According to r²SCAN, a (110) slab of Nb3Al2C (niobium aluminum carbide) (No. 213) (2 Nb termination above 2 Al) has an outer atoms move out from slab middle (Nb) of -0.20 Å. At the r2SCAN+U level, a (10-14) slab of CoSnF6 (cobalt tin fluoride) (No. 148) (half a layer of F termination above half a layer of F and CoSnF2) shows an outer atoms move out from slab middle (F) of 0.03 Å. According to r²SCAN, a (011) slab of MoCo2B4 (molybdenum cobalt boride) (No. 71) (B termination above B and Co) has an outer atoms move out from slab middle (B) of -0.14 Å. According to r²SCAN, a (40-3) slab of Bi2Ti4O11 (bismuth tetratitanate) (No. 12) (O termination above O and O) has an outer atoms move out from slab middle (O) of 0.07 Å. At the r²SCAN level, the (100) surface of PuB6 (Pm-3m) (ending in half a plane of Pu over B) shows an outer atoms move out from slab middle (Pu) of -0.42 Å. According to r2SCAN+rVV10, a (001) slab of AgP15 (silver phosphide) (No. 2) (P termination above 2 P, 2 P, P and P) has an outer atoms move out from slab middle (P) of 0.03 Å. According to r2SCAN+U+rVV10, a (0001) slab of Cs3Cr2Br9 (cesium chromium bromide) (No. 194) (Cs termination above 3 Br) has an outer atoms move out from slab middle (Cs) of -0.14 Å. At the r²SCAN level, a (01-12) slab of In2Ti5N3 (indium titanium nitride) (No. 166) (In termination above Ti, Ti, N and TiN) shows an outer atoms move out from slab middle (In) of 0.09 Å. According to r²SCAN, a (100) slab of intermetallic YbAu (No. 62) (Au termination above Yb) has an outer atoms move out from slab middle (Au) of -0.19 Å. At the r²SCAN level, a (011) slab of CuMnHfSe4 (copper manganese hafnium selenide) (No. 74) (half a layer of Mn termination above Cu) shows an outer atoms move out from slab middle (Mn) of -0.66 Å. At the r²SCAN level, the (10-10) surface of Bi2Nb3S6 (P63/mcm) (ending in half a plane of NbS2 over BiNbS2) shows an outer atoms move out from slab middle (S) of -0.17 Å and an outer atoms move out from slab middle (Nb) of -0.33 Å. At the r2SCAN+rVV10 level, the (10-110) surface of GeSb2Se4 (R-3m) (ending in Se over Sb) shows an outer atoms move out from slab middle (Se) of -0.09 Å. At the r²SCAN level, a (110) slab of LiDyP4O12 (lithium dysprosium tetraphosphate) (No. 15) (half a layer of P2O4 termination above O) shows an outer atoms move out from slab middle (P) of -1.05 Å. According to r²SCAN, the (100) surface of Li2EuGeS4 (I-42m) (ending in 2 S over Li2EuGe) has an outer atoms move out from slab middle (S) of 0.09 Å. According to r²SCAN, a (01-12) slab of intermetallic Co3Ga4 (No. 166) (half a layer of Co termination above 2 Ga) has an outer atoms move out from slab middle (Co) of -0.28 Å. According to r2SCAN+U, a (01-12) slab of FeGaF6 (iron gallium fluoride) (No. 148) (half a layer of F termination above 2 F, FeGa, 2 F and 2 F) has an outer atoms move out from slab middle (F) of 0.01 Å. According to r2SCAN+U, the (100) surface of double perovskite Ba2MnWO6 (Fm-3m) (ending in half a plane of Ba over O) has an outer atoms move out from slab middle (Ba) of -0.30 Å. According to r²SCAN, a (001) slab of CrB-type tantalum monoboride (TaB termination above TaB) has an outer atoms move out from slab middle (Ta) of -0.09 Å and an outer atoms move out from slab middle (B) of -0.10 Å. According to r2SCAN+rVV10, a (100) slab of C2H2F3KO4S (No. 14) (F termination above F and H) has an outer atoms move out from slab middle (F) of -0.45 Å. According to r²SCAN, a (100) slab of cubic Laves phase NdPt2 (half a layer of Nd termination above 2 Pt) has an outer atoms move out from slab middle (Nd) of -0.22 Å. At the r²SCAN level, the (110) surface of HfRhCuSn (F-43m) (ending in HfRhCuSn over HfRhCuSn) shows an outer atoms move out from slab middle (Hf) of -0.06 Å, an outer atoms move out from slab middle (Rh) of -0.18 Å, an outer atoms move out from slab middle (Cu) of 0.12 Å and an outer atoms move out from slab middle (Sn) of 0.17 Å. At the r2SCAN+U level, a (10-14) slab of ZnNiO2 (zinc nickel oxide) (No. 166) (ZnNiO2 termination above ZnNiO2) shows an outer atoms move out from slab middle (O) of 0.00 Å, an outer atoms move out from slab middle (Ni) of -0.04 Å and an outer atoms move out from slab middle (Zn) of -0.03 Å. At the r²SCAN level, the (010) surface of GaAlN2 (Pmc21) (ending in GaN over AlN) shows an outer atoms move out from slab middle (N) of -0.04 Å and an outer atoms move out from slab middle (Ga) of -0.27 Å. At the r²SCAN level, a (001) slab of ScTi4N5 (scandium titanium nitride) (No. 71) (half a layer of ScN termination above TiN) shows an outer atoms move out from slab middle (Sc) of -0.13 Å and an outer atoms move out from slab middle (N) of -0.17 Å. According to r2SCAN+rVV10, a (001) slab of Ba2PdP3 (barium palladium phosphide) (No. 14) (Ba termination above 2 P) has an outer atoms move out from slab middle (Ba) of -0.13 Å. At the r²SCAN level, the (100) surface of Ca3Ge2As4 (P21/c) (ending in Ca (out of CaGe) over half a plane of As, As, Ge (out of CaGe) and 2 Ca) shows an outer atoms move out from slab middle (Ca) of -0.91 Å. According to r²SCAN, a (100) slab of Cs2NaInF6 (cesium sodium indium fluoride) (No. 225) (half a layer of Cs termination above F) has an outer atoms move out from slab middle (Cs) of -0.09 Å. According to r²SCAN, a (10-11) slab of CsMgH3 (cesium magnesium hydride) (No. 166) (half a layer of CsH termination above Cs) has an outer atoms move out from slab middle (Cs) of -0.06 Å and an outer atoms move out from slab middle (H) of -0.29 Å. According to r2SCAN+rVV10, a (1-10) slab of C20H28N4NiO14 (No. 2) (H termination above H2N (out of CH4ON), 2 C (out of C4H), C2H (out of C4H), CH2O (out of CH4ON), HO and N) has an outer atoms move out from slab middle (H) of -0.67 Å. At the r²SCAN level, the (100) surface of rutile-type PdF2 (P42/mnm) (ending in F over Pd) shows an outer atoms move out from slab middle (F) of 0.03 Å. At the r²SCAN level, a (0001) slab of strontium fluorapatite (S-FAP) (half a layer of Sr termination above 3 O) shows an outer atoms move out from slab middle (Sr) of -0.22 Å. According to r²SCAN, a (31-1) slab of Ta2Mo2C3 (tantalum molybdenum carbide) (No. 12) (Mo termination above Ta2C3) has an outer atoms move out from slab middle (Mo) of -0.27 Å.